Simulation summary

TlMnSbI$_6$ (P312, trigonal) by r²SCAN+SOC -> μ$_{orb}$ of Mn (spins ∥ c) 0.028 μB, orbital moment μ$_L$ of Mn with magnetisation parallel to [1 −1 0] 0.029 μB
La$_3$Pd$_2$Au (R-3c, rhombohedral) by r2SCAN -> V$_{zz}$(Au) -23.1 ×10²¹ V/m², EFG asymmetry parameter η at the Au site 0.00, abs(C$_Q$) for Au 305 MHz, highest Au NQR frequency 152 MHz
YBiMg$_2$O$_6$ (R3, rhombohedral), positive charge carriers (holes) by HSE06+SOC (remark: The holes are so heavy that they may hop rather than move in bands, which the calculation assumes) -> max. power factor/τ (T = 300 K) 23 ×10¹⁰ W/(m K² s), max. power factor/τ (T = 600 K) 27 ×10¹⁰ W/(m K² s), max. power factor/τ (T = 900 K) 27 ×10¹⁰ W/(m K² s)
BaAuH$_2$ (P2$_1$/c, monoclinic) by r2SCAN -> V$_{zz}$(Au) -83.8 ×10²¹ V/m², EFG asymmetry parameter η at the Au site 0.17